Simulation summary

With r2SCAN, we obtain for the point defect V_{Si} in alpha-quartz silicon dioxide in P3_221, trigonal (spin magnetic moments of 0 and 1 μB in charge states 0 and -1, respectively, metastable in charge state -1) (remark: one charge is never the lowest (negative U); this method missed its lab check) a (0/−1) CTL above the VBM of 3.42 eV and a (0/−1) CTL below the CBM of 3.19 eV.

With DD-RSH-CAM, we obtain for the point defect Cl_{i} in B3 aluminum antimonide (remark: a lower state may be missing; not converged with the cell's size; spin-orbit coupling matters here, and is left out; this method missed its lab check) a (+1/−1) CTL above the VBM of 0.53 eV and a (+1/−1) CTL below the CBM of 1.26 eV.

With HSE06 + a hydrogenic model with r2SCAN's band mass, we obtain for interstitial Mg in Zn2SnO4 in P4122 (remark: a lower state may be missing; the host's gap may be too narrow; this method missed its lab check) a (+1/0) CTL above the VBM of 3.30 eV and a (+1/0) CTL below the CBM of 0.03 eV.

Calculations on Zr on W's site beside O on Se's site in free-standing monolayer 2H-WSe2 with HSE06 (remark: such values missed their lab check) yield a (0/−1) CTL above the VBM of 0.69 eV, a (0/−1) CTL below the CBM of 1.39 eV, a (0/-1) transition level referenced to vacuum of -4.79 eV, a (−1/−2) CTL above the VBM of 1.67 eV, a (−1/−2) CTL below the CBM of 0.41 eV and a (-1/-2) transition level referenced to vacuum of -3.81 eV.

Calculations on the point defect In_{Mo} in rhombohedral molybdenum disulphide with HSE06 (remark: not checked against measurements) yield a (0/−1) CTL above the VBM of 0.35 eV, a (0/−1) CTL below the CBM of 0.98 eV, a (−1/−2) CTL above the VBM of 0.81 eV and a (−1/−2) CTL below the CBM of 0.52 eV.

With r2SCAN with HSE06 band edges, we obtain for interstitial H in Pb2ZrTiO6 in R3m (remark: a lower state may be missing; the host's gap is unsure) a (+1/−1) CTL above the VBM of 3.13 eV and a (+1/−1) CTL below the CBM of 0.75 eV.

With DD-RSH-CAM + a hydrogenic model with r2SCAN's band mass, we obtain for the point defect B_{i} in ordered InAs0.25P0.75 in P-43m, cubic (alloy with ordered site occupancies) (remark: a lower state may be missing; this method missed its lab check) a (+1/0) CTL above the VBM of 1.18 eV and a (+1/0) CTL below the CBM of 0.00 eV.

Calculations on the point defect Ca_{Si} in sinoite (disilicon dinitride oxide) with DD-RSH-CAM (remark: a charge may not be stable; the host's gap may be too wide) yield a (0/−1) CTL above the VBM of 2.58 eV and a (0/−1) CTL below the CBM of 5.53 eV.

Calculations on the point defect Y_{Zr} in zirconium orthosilicate in I4_1/amd, tetragonal (lowest-energy configuration for each charge state) with HSE06 (remark: not checked against measurements) yield a (+1/0) CTL above the VBM of 0.08 eV, a pressure coefficient of ε(+1/0) − E_V of -4 meV/GPa and a pressure coefficient of the (+1/0) transition level relative to the conduction band, as depth below the CBM of 32 meV/GPa.

With r2SCAN, we obtain for the point defect Al_{i} in c-silicon (μ_tot(q = +2) = 1 μB, μ_tot(q = +1) = 0 μB) (remark: one charge would lose its carrier to a band; this method missed its lab check) a (+2/+1) CTL above the VBM of -0.03 eV and a (+2/+1) CTL below the CBM of 0.80 eV. When Si (Fd-3m) is measured, the defect level above the valence band is 0.17 eV (for Al, interstitial Al, tetrahedral site, double donor (+/++), approximate, DLTS and EPR).

With r2SCAN, we obtain for the (Zr_{Hf}–V_{O}) defect complex in monoclinic hafnia in P2_1/c, monoclinic (4-coordinate O site, mean O–Hf bond length 2.20 Å, spin-only moments 1 μB (charge +1) and 0 μB (charge 0), charge +1 in a higher-lying local minimum) (remark: this method missed its lab check) a (+1/0) CTL above the VBM of 2.91 eV and a (+1/0) CTL below the CBM of 1.68 eV.

With G₀W₀@r2SCAN + r2SCAN relaxation energies, we obtain for Ru on C's site in 4H-SiC in P63mc (on the 2a site with 4 Si neighbours at a mean 1.89 Å) (remark: less sure for a partly filled d or f shell; a charge may not be stable; the host's gap may be too narrow; not converged with the cell's size; not checked against measurements) a (−1/−2) CTL above the VBM of 3.11 eV.

With DD-RSH-CAM, we obtain for the point defect Ti_{i} in rhombohedral aluminium fluoride (remark: a lower state may be missing; less sure for a partly filled d or f shell; the host's gap may be too wide; this method missed its lab check) a (+3/+2) CTL above the VBM of 6.27 eV, a (+3/+2) CTL below the CBM of 9.24 eV, a (+2/+1) CTL above the VBM of 11.70 eV, a (+2/+1) CTL below the CBM of 3.81 eV, a (+1/0) CTL above the VBM of 11.99 eV and a (+1/0) CTL below the CBM of 3.53 eV.

With DD-r2SCAN, we obtain for the point defect Cu_{Ge} in germanium-I (μ_tot(q = -1) = 2 μB, μ_tot(q = -2) = 1 μB) (remark: the spin is unsure; depends on the cell's size) a (−1/−2) CTL above the VBM of 0.36 eV and a (−1/−2) CTL below the CBM of 0.34 eV. As measured, Ge (Fd-3m) has a defect level above the valence band of 0.33 eV (for Cu, acceptor, second of three levels) and a defect level below the conduction band of 0.26 eV (for Cu, acceptor, substitutional, 2-/3-, Hall vs temperature).

Calculations on Au on Sn's site in α-SnO in P4/nmm with HSE06 + a hydrogenic model with r2SCAN's band mass (remark: an unsure finite-size correction; spin-orbit coupling matters here, and is left out; may be too deep; less sure for a partly filled d or f shell; this method missed its lab check) yield a (0/−1) CTL above the VBM of 0.11 eV and a (0/−1) CTL below the CBM of 0.23 eV.

Calculations on N on O's site in amorphous In-Zn oxide (In:Zn = 1:1) (at an O site originally bonded to In at 2.10 Å, In at 2.14 Å, In at 2.17 Å, In at 2.18 Å) with r2SCAN (remark: a learned potential made the glass; not checked against measurements, and a related check on crystals missed; one site in one model) yield a (+1/−1) CTL above the VBM of 0.63 eV.